DFT results

[r2SCAN+rVV10] C14H10Hg2S2 (space group #2): energy offset between the first and second valence bands = 0.01 eV
[r2SCAN] Ca3Ta4O12F2 (space group #166): energy offset between the first and second valence bands = 0.05 eV
[r2SCAN] Na4Y3ScO8 (space group R-3m): energy offset between the first and second valence bands = 0.00 eV
[r2SCAN+rVV10] Tl3TaSeS3 (space group #160): energy offset between the first and second valence bands = 0.23 eV
[r2SCAN+rVV10] AgCuIn2Te2Se2 (space group #5): energy offset between the first and second valence bands = 0.01 eV
[r2SCAN+rVV10] TlCaYCl6 (space group #163): energy offset between the first and second valence bands = 0.35 eV
[r2SCAN] CsLiCd3O4 (space group #8): energy offset between the first and second valence bands = 0.00 eV
[r2SCAN+rVV10] Na3TbEr2Te6 (space group C2/m): energy offset between the first and second valence bands = 0.00 eV
[r2SCAN+rVV10] GeAs4Se8 (space group #216): energy offset between the first and second valence bands = 0.00 eV
[r2SCAN+rVV10] TlAlI4 (space group P21/c): energy offset between the first and second valence bands = 0.00 eV
[r2SCAN] K2Ti2S5 (space group #15): energy offset between the first and second valence bands = 0.00 eV
[r2SCAN+rVV10] C9H14N4NiS4 (space group P-1): energy offset between the first and second valence bands = 0.09 eV
[r2SCAN] Na2MgGeSe4 (space group #121): energy offset between the first and second valence bands = 0.20 eV
[r2SCAN+rVV10] RbSrI2Br (space group #123): energy offset between the first and second valence bands = 0.06 eV
[r2SCAN+rVV10] C9H13N5O5 (space group #4): energy offset between the first and second valence bands = 0.00 eV
[r2SCAN] AgAsF6 (space group #225): energy offset between the first and second valence bands = 0.00 eV
[r2SCAN+rVV10] Si2H6Se (space group P43212): energy offset between the first and second valence bands = 0.00 eV
[r2SCAN] β-K2SO4-type Cs2SeO4 (space group #62): energy offset between the first and second valence bands = 0.00 eV
[r2SCAN+rVV10] CsAgZnS2 (space group #67): energy offset between the first and second valence bands = 0.32 eV
[r2SCAN+rVV10] Ba2ScGaS5 (space group #36): energy offset between the first and second valence bands = 0.00 eV
[r2SCAN+rVV10] KPbAcO3 (space group #11): energy offset between the first and second valence bands = 0.00 eV
[r2SCAN] Pb4HgF10 (space group #166): energy offset between the first and second valence bands = 0.00 eV
[r2SCAN+rVV10] Na2TlRhCl6 (space group #146): energy offset between the first and second valence bands = 0.16 eV
[r2SCAN] KLiGa2H8 (space group #148): energy offset between the first and second valence bands = 0.14 eV